Simulation summary

Calculations on ordered Sn0.5Si0.5O2 in No. 173 with PBEsol+D3(BJ) (remark: doubtful: it includes the strain energy of another functional's geometry) yield a mixing energy relative to SiO2 and SnO2 in the P6322 structure of 3.274 meV per atom.